crystal	case	theory	remark	result
bare TiN(100)	reaction ZrCp(NMe2)3 → Zr(C5H5)(NMe2)2* + NMe2* (ZrCp(NMe2)3 = (cyclopentadienyl)tris(dimethylamido)zirconium) at a full inhibitor layer of butanethiol (bound by BuSH → C4H9S* + ½ H2; 5.6 per nm²), 1.78 nm² cell, gas at 10 Pa	transition-state theory on optB88-vdW//r2SCAN+rVV10	not checked against measurements; a surface atom is drawn up, over an unknown barrier; from a constrained structure, not a true saddle; its electronic state is in doubt; the inhibitors move aside, over an unknown barrier; the reference layer relaxed to a lower form; with estimated vibrations	Arrhenius activation energy for reaction from the adsorbed state (250 °C) 6.10 eV; log10 of the first-order rate constant for reaction of the adsorbed species, in s⁻¹, at 250 °C -50.8; log10 of the reactive sticking coefficient at 250 °C -63.5
a-SiO2 with an OH site density of 4.1 sites/nm²	reaction O-[C4H12NSi]* + Mo(NMe2)4 → O-Mo(NMe2)3* + [C4H12NSi]NMe2 (Mo(NMe2)4 = tetrakis(dimethylamido)molybdenum) at a full inhibitor layer of bis(dimethylamino)dimethylsilane (bound by SiMe2(NMe2)2 + H* → SiC4H12N* + C2H7N; 2.1 per nm²), less one molecule per cell,, 10 Pa gas pressure, 1.45 nm² cell	transition-state theory on r2SCAN+rVV10	not checked against measurements; an unconfirmed saddle; one patch of a glass that a learned potential made; the reference layer relaxed to a lower form; the slab has a lower form; with estimated vibrations	log10 of the net rate per site in s⁻¹ at 150 °C, for this reaction in the absence of competing ones -20.5; log10 of the net rate per site in s⁻¹ at 250 °C, for this reaction in the absence of competing ones -17.3; log10 of the net rate per site in s⁻¹ at 350 °C, for this reaction in the absence of competing ones -15.1
OH-terminated hexagonal La2O3(0001) at a coverage of 10.0 OH nm⁻²	tricarbonyl(trimethylenemethane)ruthenium adsorbed on a full inhibitor layer of aniline (bound by aniline + OH* → C6H6N* + H2O; 3.3 per nm²), 1.20 nm² supercell	r2SCAN+rVV10	not checked against measurements; includes a rearrangement of the surface; the slab has a lower form; the surface has many forms, and lower ones may exist	molecular adsorption energy (negative if bound) -0.70 eV
clean W(110) surface	HfCl4 adsorbed on a full inhibitor layer of pinacolborane (bound by HBpin → BC6H12O2* + ½ H2; 2.7 per nm²), 1.48 nm² supercell	rev-vdW-DF2//r2SCAN+rVV10	not checked against measurements; it binds more strongly between the inhibitors	molecular adsorption energy (negative if bound) -0.39 eV
bare Mo(110)	reaction Ta(NtBu)(NMe2)3 → C10H26N4Ta* + H* (by C-H scission; Ta(NtBu)(NMe2)3 = (tert-butylimido)tris(dimethylamido)tantalum) at a full inhibitor layer of aniline (bound by aniline → C6H6N* + ½ H2; 2.6 per nm²), 1.54 nm² cell, gas at 10 Pa	transition-state theory on optB88-vdW//r2SCAN+rVV10	not checked against measurements; an unconfirmed saddle; other bonds change too; with estimated vibrations	log10 of the net rate per site in s⁻¹ at 150 °C, for this reaction in the absence of competing ones -13.9; log10 of the net rate per site in s⁻¹ at 250 °C, for this reaction in the absence of competing ones -12.4; log10 of the net rate per site in s⁻¹ at 350 °C, for this reaction in the absence of competing ones -11.4
bare Ru(0001)	reaction Hf(NMe2)4 → C8H23HfN4* + H* (by C-H scission; Hf(NMe2)4 = tetrakis(dimethylamido)hafnium) at a full inhibitor layer of phenol (bound by phenol → C6H5O* + ½ H2; 2.5 per nm²), less one molecule per cell,, 1.57 nm² cell, gas at 10 Pa	transition-state theory on r2SCAN+rVV10	not checked against measurements; an unconfirmed saddle; assumes that the H is carried off; with estimated vibrations	log10 of the net rate per site in s⁻¹ at 150 °C, for this reaction in the absence of competing ones 1.3; log10 of the net rate per site in s⁻¹ at 250 °C, for this reaction in the absence of competing ones -0.2; log10 of the net rate per site in s⁻¹ at 350 °C, for this reaction in the absence of competing ones -1.2
monoclinic HfO2(-111) hydroxylated to 2.3 OH/nm² at terminal sites and 2.3 OH/nm² at bridging sites	tricarbonyl(trimethylenemethane)ruthenium adsorbed on a full inhibitor layer of (dimethylamino)trimethylsilane (bound by SiMe3(NMe2) + H* → SiC3H9* + C2H7N; 3.1 per nm²), less one molecule per cell,, 1.31 nm² supercell	r2SCAN+rVV10	not checked against measurements; the reference layer relaxed to a lower form	molecular adsorption energy (negative if bound) -0.66 eV
amorphous MoO3 with an OH density of 4.1 nm⁻², as a model of native Mo oxide	reaction O-H* + Ru(EtCp)2 → O-Ru(EtCp)* + EtCpH (Ru(EtCp)2 = bis(ethylcyclopentadienyl)ruthenium) at a full inhibitor layer of ethanol (bound by EtOH + OH* → C2H5O* + H2O; 3.4 per nm²), less one molecule per cell,, 1.46 nm² supercell	HSE06-D3(BJ)//r2SCAN+rVV10	not checked against measurements; a structure isn't fully relaxed; one patch of a glass that a learned potential made	energy of the separated products relative to the separated reactants 1.14 eV
Co native oxide surface model: wurtzite CoO(0001), 5.7 OH/nm², all bridging	reaction O-H* + HfCl4 → O-HfCl3* + HCl at a full inhibitor layer of (dimethylamino)trimethylsilane (bound by SiMe3(NMe2) + H* → SiC3H9* + C2H7N; 2.8 per nm²), 1.40 nm² supercell	r2SCAN+rVV10	not checked against measurements; other bonds change too; the inhibitors move aside, over an unknown barrier	energy of the separated products relative to the separated reactants -0.06 eV
bare Co(0001)	reaction CoCp2 → Co(C5H5)* + C5H5* (CoCp2 = bis(cyclopentadienyl)cobalt) at a full inhibitor layer of butanethiol (bound by BuSH → C4H9S* + ½ H2; 6.1 per nm²), less one molecule per cell,, 1.47 nm² cell, gas at 10 Pa	transition-state theory on optB88-vdW//r2SCAN+rVV10	not checked against measurements; a surface atom is drawn up, over an unknown barrier; from a constrained structure, not a true saddle; its electronic state is in doubt; the final products' energy is unknown; the inhibitors move aside, over an unknown barrier; with estimated vibrations	log10 of the net rate per site in s⁻¹ at 150 °C, for this reaction in the absence of competing ones -45.1; log10 of the net rate per site in s⁻¹ at 250 °C, for this reaction in the absence of competing ones -36.7; log10 of the net rate per site in s⁻¹ at 350 °C, for this reaction in the absence of competing ones -31.0
β-Si3N4(0001) with 6.0 OH and 6.0 NH per nm², carrying the product of O-H* + Mo(MeCp)(CO)2(NO) → O-Mo(CO)2(NO)* + MeCpH	H2 adsorbed, 10 Pa gas pressure, 1.50 nm² cell	transition-state theory on optB88-vdW//r2SCAN+rVV10	not checked against measurements; the precursor's own reaction is doubtful; the slab has a lower form	log10 of the equilibrium fractional coverage by the intact molecule at 250 °C, ignoring reactions -9.2
OH-terminated a-WO3 (4.1 OH/nm²) as a model for tungsten native oxide	tricarbonyl(trimethylenemethane)ruthenium adsorbed on a full inhibitor layer of 3-hexyne (bound by hexyne + H* → C6H11*; 2.7 per nm²), 10 Pa gas pressure, 1.46 nm² cell	transition-state theory on rev-vdW-DF2//r2SCAN+rVV10	not checked against measurements; one patch of a glass that a learned potential made; with estimated vibrations	log10 of the equilibrium fractional coverage by the intact molecule at 250 °C, ignoring reactions -8.9
disordered RuO2/Ru(0001) with 3.8 OH nm⁻², a stand-in for ruthenium's native oxide	reaction RuCpEt(CO)2 → C9H9O2Ru* + H* (by C-H scission; RuCpEt(CO)2 = dicarbonyl(cyclopentadienyl)(ethyl)ruthenium), 10 Pa gas pressure, 1.57 nm² cell	transition-state theory on optB88-vdW//r2SCAN+rVV10	r2SCAN+rVV10 missed its lab check on sticking probabilities; its electronic state is in doubt; one patch of a glass that a learned potential made	Arrhenius activation energy for reaction from the adsorbed state (250 °C) 0.51 eV; log10 of the first-order rate constant for reaction of the adsorbed species, in s⁻¹, at 250 °C 8.1; log10 of the rate constant of the reverse reaction in s⁻¹ at 250 °C 3.2; log10 of the forward turnover frequency in s⁻¹ at 250 °C, neglecting the reverse reaction 3.5
Cu2O(100) with 5.6 bridging OH/nm² standing in for copper's native oxide, carrying the product of the reaction O-H* + MoOCl4 → O-MoOCl3* + HCl	reaction MoOCl3* + H2 → MoHCl3(OH)*, 10 Pa gas pressure, 1.43 nm² cell	transition-state theory on rev-vdW-DF2//r2SCAN+rVV10	not checked against measurements; the precursor's own reaction is doubtful; the product can fall back, so it assumes a further step that takes 1 s; with estimated vibrations	log10 of the net rate per site in s⁻¹ at 150 °C, for this reaction in the absence of competing ones -20.9; log10 of the net rate per site in s⁻¹ at 250 °C, for this reaction in the absence of competing ones -19.2; log10 of the net rate per site in s⁻¹ at 350 °C, for this reaction in the absence of competing ones -18.0; log10 of the net rate per site in s⁻¹ at 450 °C, for this reaction in the absence of competing ones -17.1
clean Cu(100) surface	reaction MoCl5 → MoCl4* + Cl* at a full inhibitor layer of butanethiol (bound by BuSH → C4H9S* + ½ H2; 5.9 per nm²), 1.01 nm² supercell	rev-vdW-DF2//r2SCAN+rVV10	not checked against measurements; a product has no bond to the surface, and might desorb	E(adsorbed products) − E(separated reactants) -0.36 eV
a-Al2O3 with an OH site density of 7.2 sites/nm²	reaction C8H17S* + H2 → OctSH + H* at a full inhibitor layer of 1-octanethiol (bound by OctSH + OH* → C8H17S* + H2O; 4.5 per nm²), 10 Pa gas pressure, 1.11 nm² cell	transition-state theory on HSE06-D3(BJ)//r2SCAN+rVV10	r2SCAN+rVV10 missed its lab check on layers' densities and losses; one patch of a glass that a learned potential made; the loss may only thin the layer; the slab has a lower form	log10 of the net rate per site in s⁻¹ at 150 °C, for this reaction in the absence of competing ones -14.6; log10 of the net rate per site in s⁻¹ at 250 °C, for this reaction in the absence of competing ones -11.4; log10 of the net rate per site in s⁻¹ at 350 °C, for this reaction in the absence of competing ones -9.1; log10 of the net rate per site in s⁻¹ at 450 °C, for this reaction in the absence of competing ones -7.5
(2×1)-reconstructed Si(100) with each dimer capped by one OH and one H (OH groups all on the same side of the row)	reaction Si-H* + RuCp2 → Si-Ru(C5H5)* + CpH (with further changes of bonds; RuCp2 = bis(cyclopentadienyl)ruthenium), 10 Pa gas pressure, 1.18 nm² cell	transition-state theory on optB88-vdW//r2SCAN+rVV10	r2SCAN+rVV10 missed its lab check on sticking probabilities	log10 of the first-order rate constant for reaction of the adsorbed species, in s⁻¹, at 250 °C -7.7
clean Ir(111) surface	reaction MoF6 → MoF5* + F*, 1.02 nm² supercell	rev-vdW-DF2//r2SCAN+rVV10	not checked against measurements; the product is barely a minimum	E(adsorbed products) − E(separated reactants) -0.14 eV
hydrogen-terminated 4H-SiC(0001) surface with one H bonded to each topmost Si	reaction Ru(tmm)(CO)3 → Ru(tmm)(CO)2* + CO (Ru(tmm)(CO)3 = tricarbonyl(trimethylenemethane)ruthenium), 0.98 nm² supercell	optB88-vdW//r2SCAN+rVV10	not checked against measurements; on the hexagonally stacked one of this polytype's two terraces	E(adsorbed products) − E(separated reactants) 0.78 eV; energy of the separated products relative to the separated reactants 0.98 eV; reaction energy for desorption of the gaseous product 0.20 eV